Simulation summary

According to optB88-vdW, ordered Sr0.8Ca0.2S in I4/mmm (remark: doubtful: it includes the strain energy of another functional's geometry) has a formation energy from the elements of -2.4 eV/atom.
At the DFT (LDA) level, a 2D sheet of rhombohedral Bi2Te3 (1 layer) shows an E_vac − E_CBM of 4.7 eV. When Bi2Te3 (R-3m) is measured, the electron affinity is 5.2 eV.
According to DFT-PBEsol, LaCoC2 in Cc has a volume of 13 Å³ per atom.
At the SOGGA11 level, Hg8MgCdSe8Te2 in C2 shows a formation energy from the elements of -0.4 eV/atom.
According to DFT-HSE06, InGaAlP3 in P21 has a theoretical largest eigenvalue gap in the neighborhood of the Fermi level of 2.251 eV and a theoretical highest occupied to lowest unoccupied eigenvalue gap of 2.251 eV.
At the vdW-DF-cx level, the point defect Zn(Au) in AuCu4Sn3 in Pmm2 (1 in 4) shows a density of electronic states g(E) within roughly 0.4 eV on either side of the Fermi level of 0.383 states/eV per atom.
At the DFT (LDA) level, ZnGePAs in Cc shows an electron effective mass of 0.05 m₀.
At the DFT-PBEsol level, Ti substituting for Y in Y2ScAlN4 in C2/m (1 in 8) shows a substitution energy of -0.3 eV.
At the DFT-PBEsol level, Hf2Mn3Ga in R-3m shows a density of electronic states g(E) within roughly 0.4 eV on either side of the Fermi level of 1.110 states/eV per atom.
According to DFT-PBEsol, InAl2As3 in Pmn2_1 has a volume of 24 Å³ per atom.
At the MACE-MPA-0 (machine-learned potential) level, a Ca3Ag2Ge4(010) slab in C2/m (8.7 Å film) shows a surface formation energy of 0.8 J m-2.
According to r2SCAN+SOC, the (001) surface of Au4Cu2Zn3 in C2/m (17.7 Å film) has a workfunction of 4.6 eV.
According to DFT-r2SCAN, Hf2CuAuZn8 in Immm has a crystal density of 10.30 g/cm^3, an average nearest-neighbor distance of 2.580 angstrom, an a of 4.267 angstrom, a lattice parameter b of 7.408 angstrom, a unit cell dimension c of 11.64 angstrom and an average bond length from Au to its 14 closest atoms of 2.870 angstrom.
According to DFT-PBEsol, an Au3CuIn(110) slab in P2_1/c (8.7 Å film) has an average nearest-neighbor distance of 2.647 angstrom, a slab thickness d between the centres of the outermost atoms of 7.383 angstrom and a closest atom–atom distance of 2.556 angstrom.
According to DFT-r2SCAN, the point defect Cr(W) in beta-WP2 (1 in 12) has an a of 3.166 angstrom, a lattice parameter b of 11.15 angstrom, a unit cell dimension c of 4.978 angstrom, a doped-site bond distance d_avg, averaged over the 7 nearest neighbours of 2.438 angstrom and a ΔV_atom/V_atom of -0.955 %.
At the DFT-r2SCAN level, the point defect V(Ir)^{0} (next to 8 Al, 5 Ir and 1 Pt) in Ir3PtAl4 in P4/mmm (32-atom cell) shows an avg. 1NN radial relaxation around the defect (+ outward, − inward) of -0.050 angstrom and a maximum host-atom displacement of 0.239 angstrom.